{"formula": "quartz (silicon dioxide)", "sg": "P3_221", "case": "complex formed by substitutional S on the O site and substitutional Zr on the Si site, net spin 1 μB at charge -1 and 0 μB at charge -2", "xc": "r2SCAN", "remark": "it has rearranged away from the named sites; one vibration describes it poorly; such values missed their lab check", "Huang–Rhys factor for lattice relaxation after the charge-state change -2 → -1, evaluated in charge state -1": 100, "ħω_eff, charge state q = -1, along the -1/-2 configuration coordinate [meV]": 17, "ħω_eff, charge state q = -2, along the -1/-2 configuration coordinate [meV]": 26, "PL band width W(0 K) for hole capture by the -2 state [eV]": 0.60}